Computed values

Q: What does WC give for Co2IrAl4 in R-3m?
A: The mean density of states in a window of roughly ±0.2 eV centred on EF is 0.602 states/eV per atom.

Task: estimate the rSCAN result for ZrTiZnGa in I-4m2.
Answer: mean density of states in a window of roughly ±0.2 eV centred on EF 0.761 states/eV per atom and Fermi velocity averaged over the Fermi surface 3.259 10⁵ m/s

Task: estimate the PBEsol result for TiAu2 in I4/mmm ((110) in-plane biaxial strain of +1.5%, no out-of-plane cell relaxation).
Answer: mean density of states in a window of roughly ±0.2 eV centred on EF 0.621 states/eV per atom, Fermi velocity averaged over the Fermi surface 2.172 10⁵ m/s, spin polarisation in the vicinity of the Fermi level 36.51 %, maximum local spin moment 0.237 μ_B and mean biaxial stress (tension positive) 5.953 GPa

Q: What does r2SCAN give for In2Bi in Fm-3m?
A: The mean density of states in a window of roughly ±0.2 eV centred on EF is 0.714 states/eV per atom.